Simulation summary

CuNb3O8 (copper niobium oxide) (No. 15)
functional: HISS
computed energy band gap: 2.5 eV
lab value: CuNb3O8 (P21/c): band gap = 1.3 eV (300 K)

Mg6TeS5 (No. 8)
functional: r2SCAN+D3(BJ)
remark: without LO-TO splitting
ω_max(Γ): 402 cm-1

In3AlSb4 (Pmm2)
functional: PET-OMat-S (machine-learned potential)
direction-averaged lattice contribution to the thermal conductivity at 300 K: 8.744 W/m-K
mean phonon thermal conductivity κph at 300 K, excluding phonon-isotope scattering: 8.783 W/m-K

Cs2Fr3HBr4 (No. 12)
functional: PBEsol
remark: doubtful: the cell and its end members may not have kept one structure
E_mix (ref. Fr5HBr4 and Cs5HBr4, both I4/m): 0.751 meV/atom

ordered Rb0.5K0.5TlAu2Te2 (No. 12)
functional: r2SCAN
lowest zone-centre optic mode frequency (negative when imaginary): 25.38 cm-1

Cs5AgCl4 (cesium silver chloride) (No. 139), +1.6% uniaxial strain along [001]
functional: PET-MAD-S 1.6 (machine-learned potential)
V/N: 45 Å3/atom

Sc2Ba2P2C (No. 139), on the lattice of Ba2Sc2P2O
functional: PBEsol
computed energy band gap: 0.0 eV

AlBNP (No. 25), -1.2% uniaxial strain along [001]
functional: PBEsol
V/N: 11 Å3/atom